crystal	symmetry	case	theory	spin density integrated over the atom's Voronoi cell [electrons]
ordered Hf₀.₅Zr₀.₅O₂	Pc	complex of an aluminum substitutional on zirconium and a tantalum substitutional on hafnium, polar orthorhombic phase, Hf and Zr in alternate (001) planes, charge -1, spin 1/2, about C1 symmetry, nucleus: Zr with 7 O at 2.05 to 2.31 Å, 3.43 Å from the atom with the most spin	PBEsol on HSE06 geometries	0.015